Calculated properties

low-temperature monoclinic barium bismuthate [P2₁/c], free holes by HSE06 + spin-orbit coupling -> thermopower S with 1e+18 carriers/cm³ at 900 K -41 μV K⁻¹, thermopower S with 1e+19 carriers/cm³ at 900 K 375 μV K⁻¹, thermopower S with 1e+20 carriers/cm³ at 900 K 325 μV K⁻¹, thermopower S with 1e+21 carriers/cm³ at 900 K 129 μV K⁻¹
cubic scandium trihydride, free holes by r²SCAN + spin-orbit coupling (remark: The undoped crystal's own electrons and holes change the coefficient by 10 μV/K or more up to 10²¹ per cm³ at 300 K, up to 10²¹ at 600 K and up to 10²¹ at 900 K, and the second set's often at heavier doping and lower temperature too. Those values, of which some even have their sign reversed, hang on the overlap, and on giving electrons and holes the same relaxation time. r2SCAN can close a real gap. HSE06 gives these bands no gap) -> thermopower S with 1e+18 carriers/cm³ at 900 K -8 μV K⁻¹, thermopower S with 1e+19 carriers/cm³ at 900 K -8 μV K⁻¹, thermopower S with 1e+20 carriers/cm³ at 900 K -7 μV K⁻¹, thermopower S with 1e+21 carriers/cm³ at 900 K 7 μV K⁻¹